DFT results

orthorhombic Bi$_{2}$TeO$_{6}$ in Cmce | LDA | calculated bandgap 1.44 eV